Simulation summary

| Formula | Space group | Theory | σ_abs/V for a small spherical nanoparticle in water at λ = 400–700 nm [μm²/μm³] | σ_abs/V for a small spherical nanoparticle in water at λ = 700–1350 nm [μm²/μm³] |
|---|---|---|---|---|
| Rh3Ti2Ge | Cmmm | r2SCAN | 8.6 | 4.7 |